crystal  symmetry  system  theory  result
MgZr12Al3  P4/mmm  -  r2SCAN+rVV10  DOS near E_F (about ±0.4 eV) 0.830 states/eV per atom
Ag2Cu2In(11-20) surface  R-3m  10.1 Å film  DFT (r2SCAN)  E_surf 0.60 J/m^2